First-principles data

1. Ge5S6 (C2/m): r2SCAN+D4 theoretical density 3.30 g/cm^3, ΔE vs. competing phases 32 meV/atom